Calculated properties

A (103)-oriented surface of LaNiSi (I41md, no. 109) (spin-unpolarized) was studied in r2SCAN+rVV10, where its E_surf equals 1.49 J/m².
A (111)-oriented surface of AcIr (Pm-3m, no. 221) was studied in PBE, where its E_surf equals 0.73 J/m².
The (100) surface of SnGeSeS (P21/m) was studied in r2SCAN+rVV10, where its E_surf equals 0.23 J/m².
A (010)-oriented surface of LaBSe3 (P21/c, no. 14) was studied in r2SCAN+rVV10, where its E_surf equals 0.50 J/m².
A (0001)-oriented surface of Pd3Pb4 (P-3m1, no. 164) was studied in r2SCAN+rVV10, where its E_surf equals 0.54 J/m².
Within r2SCAN+rVV10, a (0001)-oriented surface of Cs5C8 (R-3m, no. 166) is found to have an E_surf of 0.12 J/m².
The (001) surface of ThGeTe (P4/nmm) was studied in r²SCAN, where its E_surf equals 0.23 J/m².
Within r²SCAN, a (111)-oriented surface of NaPdH (P4/mmm, no. 123) is found to have an E_surf of 0.44 J/m².